Calculated properties

formula & symmetry & system & method & atomic volume [Å³ per atom] \\
\hline
ordered Sn0.75Ge0.25Se & I4/mmm, No. 139 & - & PBEsol & 25 \\
AuCuV2Se4 & P-6m2 & at 15 GPa & SevenNet-l3i5 (machine-learned potential) & 16 \\